Calculated properties

When ordered Hf0.75Zr0.25Sb0.5As0.5 (space group P-3m1) ((10-10)-plane biaxial strain: +3%, cell clamped out of plane) is calculated with DFT-PBEsol (remark: doubtful: the average over energy may be far from the value at the Fermi level itself, and can even change the other way), the density of states within about 0.4 eV of the Fermi level is 0.297 states/eV per atom.
When NbSnTe4 (space group C2/m) is calculated with r2SCAN+rVV10, the density of states within about 0.2 eV of the Fermi level is 0.399 states/eV per atom.
When Sr5N2Se2 (space group C2/m) (external pressure of 6 GPa) is calculated with GLLB-SC, the calculated smallest direct gap is 2.811 eV.
When KSbTe2 (space group R3m) (lattice parameters set to RbSbTe2 values) is calculated with hybrid DFT (HSE06), the calculated smallest direct gap is 1.648 eV.
We ran evGW0@r2SCAN on ZrAs2O6F2 (space group P-3m1) (ε_[0001] = +2.4%, uniaxial) and found that its calculated smallest direct gap is 7.374 eV.
When TiPdNiAl (space group P-6m2) (+1% (10-10) biaxial strain) is calculated with DFT-PBEsol, the energy relative to the unstrained cell is 2.273 meV/atom and the mean in-plane stress, positive in tension is 2.624 GPa.
When ordered Hf0.25Zr0.75CoPtIn (space group P-43m) is calculated with DFT (LDA), the net moment is 0.21 μB per atom.
We ran MS-PBEl on ScNiCr2O6 (space group R3) (remark: not the ground state) and found that its net moment is 0.70 μB per atom.
We ran PET-OMat-S (machine-learned potential) on Cd2Zn4Se3Te3 (space group P3m1) and found that its shear modulus (Hill average) is 17.52 GPa, its Young's modulus (Hill average) is 46.36 GPa, its elastic constant C11 is 70.95 GPa, its elastic constant C12 is 30.29 GPa, its elastic constant C13 is 27.14 GPa and its elastic constant C33 is 83.36 GPa.
We ran PET-OMat-S (machine-learned potential) on Sr3TiFe2O9 (space group P4/mmm) (ε_[110] = -1.6%, uniaxial) and found that its energy relative to the unstrained cell is 2.217 meV/atom and its uniaxial stress, positive in tension is -3.747 GPa.
When ordered Al0.5In2.5Zr2 (space group P4/mmm) is calculated with HSEsol, the density of states within about 0.2 eV of the Fermi level is 0.425 states/eV per atom.
When CdMnS2 (space group R3m) is calculated with SevenNet-0+D3(BJ) (machine-learned potential) (remark: not the ground state), the lowest optical phonon at the zone centre (negative if imaginary) is 54.20 cm⁻¹.